Sr-Pt compound Sr2Pt (I4/mcm) by DFT-r2SCAN => bulk modulus 36 GPa
niobium molybdenum fluoride NbMoF8 (Cmmm) by r²SCAN+U+rVV10 => bulk modulus 67 GPa
α-sodium metavanadate by r²SCAN+rVV10 => bulk modulus 37 GPa
Pd-Au-Be compound Pd2AuBe3 (P-3m1) by DFT-r2SCAN => bulk modulus 176 GPa
(PH4)Cl·3HF (P1) by r²SCAN+rVV10 => bulk modulus 17 GPa
indium hafnium tantalum oxide InHfTaO6 (P42nm) by DFT-r2SCAN => bulk modulus 217 GPa
ordered Mg0.5Zn3.5PdO5 (P-4m2) by DFT-r2SCAN => bulk modulus 153 GPa
molybdenum(VI) oxide (MoO3) (R3) by DFT-r2SCAN => bulk modulus 34 GPa